First-principles data

Mn1 Ru5 V6 (No. 71)
functional: r2SCAN
volume: 13.3 A^3/atom

Ru1 Se4 W2 (No. 2)
functional: r2SCAN
11 component of the elastic stiffness tensor in Voigt notation: 141 GPa
12 component of the elastic stiffness tensor in Voigt notation: 12.8 GPa
13 component of the elastic stiffness tensor in Voigt notation: 4.3 GPa
22 component of the elastic stiffness tensor in Voigt notation: 138 GPa
23 component of the elastic stiffness tensor in Voigt notation: 7.5 GPa
33 component of the elastic stiffness tensor in Voigt notation: 126 GPa

As1 Ru1 V1 (No. 216)
functional: HSE06
calculated E_g: 1.16 eV

F4 Fe1 Zn1 (No. 65)
functional: r2SCAN+U
valence-band separation E_v1 − E_v2 within the VBM spin channel: 1.72 eV

Bi1 Pt10 Y1 (No. 47)
functional: r2SCAN
ρλ product along the least favorable axis: 15.2 ×10⁻¹⁶ Ω m²

CsBaNpO4 (I4mm)
functional: r2SCAN+U
Np magnetic moment: 1.74 Bohr magnetons

Ge2 Ir1 Si1 Sr1 (No. 107)
functional: r2SCAN
ħω_p (intraband, unscreened): 4.38 eV
lowest principal unscreened plasma frequency: 4.00 eV
lowest plasmon energy ħω_pl: 15.70 eV
LSPR quality factor −ε′/ε″ (λ = 633 nm): 0.63
solar-weighted absorptance of an optically thick sample: 41 %
T_vis of a 10 nm film: 34 %

Cl8 Cs1 Cu2 Tc1 (No. 12)
functional: r2SCAN+rVV10
ΔE_f: -1.13 eV atom⁻¹

Br6 Hg1 Sr1 Tl2 (No. 146)
functional: r2SCAN+rVV10
electron effective mass in the ab plane: 1.9 mₑ
electron effective mass along c: 1.3 mₑ

Ag2 Gd1 O4 Y1 (No. 164)
functional: r2SCAN
average gadolinium spin moment with its induced spin polarisation included: 7 Bohr magnetons

Cu4 Sn12 Sr1 (No. 204)
functional: r2SCAN
ΔE_f: -0.03 eV atom⁻¹

orthorhombic copper cadmium germanium selenide
functional: r2SCAN
V_zz at the Ge nucleus: 0.58 ×10²¹ V/m²
η of the EFG at Ge: 0.44
unsigned quadrupole coupling constant (QCC) of Ge: 2.74 MHz
highest ν_NQR(Ge): 0.450 MHz